Simulation summary

## pristine Ni(111), ordered monolayer of the carboxylic acid C3H6O2 (R-COOH → RCOO* + ½ H2, R = ethyl), 5.5 molecules/nm², 2 per cell
r2SCAN+rVV10 on rev-vdW-DF2 geometries results
remark: not checked against measurements; uncertain by about 0.2 μB
spin moment of the ferromagnetic slab after coating minus that before: 0.0 μB per molecule